{"formula": "bixbyite Y2O3", "case": "Zn incorporated on the Y sublattice (Zn_Y), charge 0, spin 1/2, on the Y site with 6 O at a mean 2.28 Å, about C1 symmetry, nucleus: Zn with 4 O at 2.00 to 2.21 Å, part of the defect, 2.86 Å from the atom with the most spin", "xc": "PBEsol on HSE06 geometries", "remark": "a lower, rearranged state exists; the isotropic part lacks core polarization", "isotropic hyperfine coupling constant of ⁶⁷Zn [MHz]": -7.14, "⁶⁷Zn dipolar hyperfine coupling T (A∥ = a_iso + 2T) [MHz]": 1.08}
{"formula": "non-crystalline In-Ga oxide of metal composition In:Ga = 1:2", "case": "Ga atom (bonded to 4 O at 1.85 to 1.89 Å), defect-free quenched configuration #7", "xc": "r2SCAN with semicore states", "remark": "such values missed their lab check; a learned potential made the glass", "⁷¹Ga QCC (C_Q) [MHz]": -17.0}
{"formula": "InMe3 adsorbed on bare WC(0001), ending in W", "case": "coverage 1.14 per nm², reacted: split into InCH3 (on W) and 2 × CH3 (on W), 2 In-C bonds opened", "xc": "r2SCAN+rVV10", "Bader net charge of the original adsorbate [e]": -1.18, "Δφ upon adsorption [eV]": -1.24}
{"formula": "gas-phase abstraction WH2Cp2 + CF3 → WHCp2 + CHF3", "xc": "ωB97M-V//ωB97X-D3(BJ)", "remark": "this method missed its lab check on transition metals' reaction enthalpies; strong spin-orbit coupling is left out", "ΔrH(298 K) [kJ/mol]": -142.4, "ΔrG(100 °C, 1 bar) [kJ/mol]": -144.1, "ΔrG(200 °C, 1 bar) [kJ/mol]": -144.2, "ΔrG(300 °C, 1 bar) [kJ/mol]": -144.2, "ΔrG(400 °C, 1 bar) [kJ/mol]": -144.1}
{"formula": "fluorinated monoclinic HfO2(-111) surface with 18.3 F atoms per nm²", "case": "one impact of a neutral 50 eV Ar atom, incident at 75° from the normal, on a line that passes 1.62 Å from F 0.6 Å above the top and 1.93 Å from F 1.8 Å above the top, slab at 0 K", "xc": "r2SCAN molecular dynamics", "remark": "not checked against measurements; one trajectory, not a mean", "reflected Ar kinetic energy [eV]": 37.44, "fraction of incident energy retained by the reflected Ar [%]": 74.9, "polar emission angle of reflected argon, measured from the target normal [°]": 68, "deflection angle of the reflected Ar from its incoming direction [°]": 40}
{"formula": "GeH(GeH3)(OH)-GeH3 as a germanium cluster model, Ge-Ge bond oxidized by H2O2(aq) with HF(aq)", "case": "stepwise oxidation mechanism, with 3 additional explicit waters, etchant as a preformed complex at 1 M", "xc": "ωB97M-V/SMD//B3LYP-D4", "remark": "this method missed its lab check; the change with temperature is unreliable; ωB97M-V's barriers for Ge and SiGe are far above those from measured etch rates", "Gibbs free energy barrier at 80 °C (largest rise from the reactants or any preceding minimum) [kJ/mol]": 144.1, "log10 k (Eyring, per bond, k in s⁻¹, 80 °C, 1 M preassociated etchant)": -8.4}
{"formula": "the reaction NiCl* + H* → Ni* + HCl* on Ni/Si-terminated NiSi(010) (axes b < a < c)", "xc": "harmonic transition-state theory on rev-vdW-DF2", "remark": "this method missed its lab check on barriers; the surface itself rearranges", "log10(kf/s⁻¹) at 200 °C, per site at unit coverages": -2.0, "log10(kf/s⁻¹) at 300 °C, per site at unit coverages": 0.7, "log10(kf/s⁻¹) at 400 °C, per site at unit coverages": 2.7, "log10 of the site-normalized backward rate constant in s⁻¹ at unit coverages, 300 °C": 11.4}
{"formula": "ZnO", "case": "Cu–Na complex (Cu_Zn–Na_Zn), charge 0, spin 1, about Cs symmetry, nucleus: O with 1 Cu at 1.93 Å and 3 Zn at 1.99 to 2.02 Å, 1.93 Å from the atom with the most spin", "xc": "r2SCAN on HSE06 geometries", "¹⁷O quadrupole coupling constant [MHz]": 1.24, "Voronoi atomic spin population ρ [electrons]": 0.105}
{"formula": "loss of one F atom from adsorbed IrF6 to the Ir(111) surface, leaving IrF5* and F*, at an oxygen precoverage of 7.8 atoms per nm²", "case": "simulation cell of 1.03 nm² in the surface plane", "xc": "rev-vdW-DF2", "remark": "this method missed its lab check on clean surfaces' barriers", "activation barrier relative to the adsorbed reactant [eV]": 1.06, "apparent activation energy relative to the gas-phase reactant [eV]": -0.48, "ΔΔE_TS (covered − clean, each vs. gas phase) [eV]": 1.69}
{"formula": "an N dangling bond (backed by two Si) with added H near the interface of Si3N4 on the polar faces of GaN", "case": "1.8 Å into the amorphous Si3N4 from interface 2, the N face, (000-1), of GaN against Si3N4", "xc": "HISS", "remark": "one site in one model; a lower structure may be missing; a form with H as a separate proton is probably lower; not checked against measurements", "binding energy with respect to atomic H (positive = exothermic binding), q = 0 → 0 [eV]": 4.78, "binding energy (BE) relative to gas-phase atomic H (EF − E_VBM = 0 in GaN, positive means bound) [eV]": 4.78}
{"formula": "perovskite-phase BaTiO3 with Mg occupying 1 of the Ti sites and La occupying 2 of the Ba sites in 8 formula units", "case": "lowest-energy config. found, stress = 0, SG Cm", "xc": "DD-PBE0 on r2SCAN+rVV10 geometries", "remark": "not checked against measurements", "calculated energy band gap [eV]": 3.74}
{"formula": "β-Si3N4(0001) (NH2: 6.0 nm⁻², NH: 6.0 nm⁻²)", "case": "etch step (*N)2GeF2 + HCl(g) → (*N)GeClF2 + *NH (HCl breaking the Ge-N back bond; once the site has reacted with 1 HF; Ge in place of the reacting Si atom; the site also has a dative bond to *NH2), periodic slab with a lateral area of 1.50 nm²", "xc": "r2SCAN+rVV10", "remark": "not checked against measurements; a proton is already shared or passed in the adsorbed state", "E_ads of the reactant (negative if bound) [eV]": -1.17}
{"formula": "pristine GaAs(110)", "case": "surface As atom (bonded to Ga, and to F and Cl of the adsorbate; 2.0 Å above the adsorbate-free surface's top heavy atom) beside reacted ClF3 (split into Cl (on As), F (on As) and 2 × F (on Ga)), adsorbed at an areal density of 0.74/nm²", "xc": "r2SCAN ΔSCF on r2SCAN+rVV10 geometries", "remark": "its lab check passed, but had no case like this; other products may be lower", "As 3d5/2 chemical shift referenced to the substrate's own As 3d5/2 line [eV]": 2.17, "As 3d5/2 CLS in the initial-state approximation, relative to the substrate peak [eV]": 1.21, "final-state contribution to the As 3d5/2 core-level shift relative to the substrate peak [eV]": 0.96}
{"formula": "NH2NH on C6H6/Mo(321) at a precoverage of 1.2 C6H6/nm²", "case": "simulation cell of 1.67 nm² in the surface plane", "xc": "RPBE//rev-vdW-DF2", "remark": "the same calculation in rev-vdW-DF2 missed its lab check on clean surfaces; the clean surface's cell may differ in width", "weakening of adsorption relative to the clean surface (positive if weaker) [eV]": 0.09}
{"formula": "uncovered (110) surface of GeO2 with the rutile structure", "case": "ordered monolayer of the alcohol C10H5F17O (R-OH → RO* + H*, R = 1H,1H,2H,2H-perfluorodecyl, H* on a surface anion), 2.24 molecules/nm², 2 per cell", "xc": "rev-vdW-DF2", "remark": "this kind of calculation missed its lab check; sensitive to the slab's thickness", "height of the monolayer's topmost atom above that of the uncoated surface, excluding hydrogen atoms [Å]": 10.0}
{"formula": "rutile (TiO2)", "case": "Ru incorporated on the Ti sublattice (Ru_Ti), spin magnetic moments of 2 and 1 μB in charge states 0 and -1, respectively", "xc": "r2SCAN + one-dimensional multiphonon theory with HSE06 coupling", "remark": "depends on the cell's size; from an extrapolated curve; such values missed their lab check badly, and real capture can be far faster", "direct non-radiative multiphonon capture cross-section for electrons at 300 K, defect initially in charge state 0 [cm²]": 2.5e-16}